Simulation summary

* polar o-Hf0.5Zr0.5O2 with 6.25% of the cations replaced by Ti, (001) film, -1% biaxial strain, Hf15Zr15Ti2O64 SQS cell, homogeneous polarization switching with polar and spacer layers interchanged: DFT (LDA) (remark: not checked against measurements) switching barrier 59.7 meV per formula unit, energy of the reversed state relative to the start, with the dopants left in place 0.0 meV per formula unit, spontaneous polarization (half the charge switched along c) 60.3 μC/cm²
* amorphous In-Ga-Zn-O (In:Ga:Zn = 1:1:2), O atom (neighbours Zn at 1.90 Å (which has 4 O), Zn at 1.96 Å (4 O), In at 2.10 Å (5 O), Zn at 2.13 Å (4 O); 2.4 Å from the defect) at interstitial H (charge 0; as H on metal; nearest metals Zn at 1.7 Å, In at 2.2 Å, Zn at 2.4 Å, Zn at 2.6 Å and Zn at 3.2 Å): LAK on r²SCAN geometries (remark: a learned potential made the glass; the structure isn't a minimum in HSE06; this form is never the stable one in HSE06) net s spin on the atom (in its PAW sphere) 0.006 electrons, net p spin on the atom (in its PAW sphere) 0.109 electrons
* titanium trialuminide (I4/mmm, #139), free-standing 0.44 nm thick (101) film, D022 structure, 5 atomic layers, both faces Al-terminated and cut 0.87 Å above the next Al layer: PBEsol on rescaled r²SCAN geometries (remark: functionals differ widely on its moments) largest atomic magnetic moment 0.00 μB
* self-trapped holes (a peroxide at charge +2) in amorphous Ga-Zn oxide (Ga:Zn = 1:2), on atoms within a few Å of an O site at the top of the valence band, originally bonded to Zn at 1.81 Å, Zn at 1.89 Å, Zn at 1.89 Å, Fermi level at the conduction band minimum, against the perfect film: DFT (r2SCAN) (remark: a learned potential made the glass; not checked against measurements, and a related check on crystals missed; one site in one model; the holes would rather be in the valence band) formation energy (charge +2) 3.55 eV
* clean, distorted cubic TaN(100) surface, C atom (in C3H5O2; bonded to 2 O and C) of reacted EtCOOH (split into C3H5O2 (on Ta) and H (on Ta)), surface concentration Γ = 0.65 nm⁻²: PBEsol ΔSCF on r²SCAN+rVV10 geometries (remark: not checked against measurements; the thin slab distorts; the surface is metastable, as it has a lower form; the slab is probably too thin, so it may be 0.4 eV off; other products may be lower) core-level C 1s binding-energy shift (relative to C bonded to 2 O and C in gaseous EtCOOH, after adding the adsorbate-free surface's work function) -3.84 eV
* tungsten mononitride (Pm-3m, #221), point defect Mo_i: DFT (r2SCAN) Bader charge of Mo 1.39 e, magnetic moment of Mo 0.0 μB, relaxation volume 7.8 Å³, shortest Mo-N distance 2.14 Å
* clean Ru(0001), gain peak (mostly the antisymmetric N-C stretch of CH3 bonded to N) in the infrared difference spectrum (after less before, reacting groups only, field normal to the surface, 20 cm-1 line width) of the step Hf(NMe2)4 → Hf(NMe2)3* + NMe2*, cell area 1.0 nm²: r²SCAN+rVV10 (remark: not checked against measurements; the product may have lower forms) infrared intensity gained (per cell, as that of one line of the same height) 3.8 km/mol
* the gas-phase abstraction TiCl4 + SiH3 → TiCl3 + SiH3Cl: r²SCAN-D4//ωB97X-D3(BJ) (remark: the same calculation in ωB97M-V missed its lab check on transition metals' reaction enthalpies) reaction enthalpy at 298 K -43.6 kJ/mol